Compound	Symmetry	Theory	Remark	Result
GaSbF6	No. 12	r2SCAN	-	pressure derivative of the band gap 28.0 meV/GPa; calculated derivative of the band gap with respect to ln V -0.67 eV; calculated hydrostatic deformation potential of the lowest direct gap (dE/d ln V) -0.63 eV; K 23.9 GPa
Zr4GaAlC2	No. 187	r2SCAN	-	imaginary part of the dielectric constant due to interband transitions at 3 eV 13; imaginary part of the dielectric constant due to interband transitions at 5 eV 10
Sc2Co2Ga3	No. 12	r2SCAN	-	ωp 3.18 eV; rms Fermi velocity ⟨v_F²⟩^(1/2) 3.57 ×10⁵ m/s; ρ·λ 18.9 ×10⁻¹⁶ Ω m²; minimum plasma energy ħω_p 2.71 eV; maximum plasma frequency 3.64 eV; resistivity scaling figure of merit ρλ for the best axis 15.1 ×10⁻¹⁶ Ω m²
KBaVO4	No. 62	r2SCAN	-	E above hull 0.0 meV/atom; cohesive energy of the solid 5.58 eV atom⁻¹; crystal density 4.07 g/cm^3
Cs3Tl(SeO3)2	No. 164	r2SCAN	-	energy offset between the first and second valence bands 0.71 eV
AgPu(PO4)2	P-1	r2SCAN+U	-	mean Ag Bader volume 18.9 Å^3; mean Pu Bader volume 16.3 Å^3; mean P Bader volume 2.9 Å^3; mean O Bader volume 16.1 Å^3
Sr3UO2(TeO3)4	No. 15	r2SCAN	-	number of electrons in occupied 5p states per Te atom 1.9; mean energy of the filled tellurium 5p states measured from the valence band edge -3.73 eV; number of electrons in occupied 2p states per O atom 4.9; mean energy of the filled oxygen 2p states measured from the valence band edge -2.12 eV
K2CuCoF6	No. 123	r2SCAN+U	-	ωp 1.49 eV; rms Fermi velocity ⟨v_F²⟩^(1/2) 3.32 ×10⁵ m/s; ρ·λ 75.6 ×10⁻¹⁶ Ω m²; minimum plasma energy ħω_p 0.20 eV; maximum plasma frequency 1.82 eV; resistivity scaling figure of merit ρλ for the best axis 50.8 ×10⁻¹⁶ Ω m²
Sr2PdPtAl4	No. 38	r2SCAN	metallic, and in good metals electrons carry most of the heat	B/G ratio 1.64; speed of sound (longitudinal) 4.51 km s⁻¹; S-wave velocity VS 2.62 km s⁻¹; average sound velocity 2.90 km s⁻¹; Debye temp. 307 K; minimum lattice thermal conductivity 0.68 W/m-K
SrMgPtAg	No. 160	r2SCAN	-	imaginary part of the dielectric constant due to interband transitions at 0.5 eV 45; imaginary part of the dielectric constant due to interband transitions at 0.75 eV 32; imaginary part of the dielectric constant due to interband transitions at 1 eV 35; imaginary part of the dielectric constant due to interband transitions at 1.25 eV 28; imaginary part of the dielectric constant due to interband transitions at 1.5 eV 15; imaginary part of the dielectric constant due to interband transitions at 2 eV 9.1
CeAg3I2Br6	No. 12	r2SCAN+rVV10	-	heat of formation -0.89 eV atom⁻¹
Ca3Ir2Zn	No. 167	r2SCAN	-	ωp 3.71 eV; rms Fermi velocity ⟨v_F²⟩^(1/2) 5.55 ×10⁵ m/s; ρ·λ 21.8 ×10⁻¹⁶ Ω m²; minimum plasma energy ħω_p 2.23 eV; maximum plasma frequency 5.60 eV; resistivity scaling figure of merit ρλ for the best axis 10.2 ×10⁻¹⁶ Ω m²